DFT results

1. Ba2Zn2BrF7 in P2_1/m: DFT-r2SCAN mean atomic volume 16.3 Å3/atom
2. Sn5As6 in R-3m: r2SCAN, from the Fermi surface mean intraband plasma frequency 4.87 eV
3. Sr2LaGe3O9 in P-3m1: r2SCAN+rVV10 density 6.48 g/cm3, E_compound − E_competing phases 103 meV/atom, atomisation energy per atom 5.63 eV per atom, density of states at the Fermi energy 0.05 per eV per atom
4. zinc tin nitride in Pmc2_1: DFT-HSE06 calculated band gap E_g 1.32 eV